compound; symmetry; theory; ρ [g/cc]; cohesive energy [eV/atom]; density of states at the Fermi level [per eV per atom]
BaLaOs2N4; I4/mmm; r2SCAN meta-GGA; 9.73; 5.82; 0.269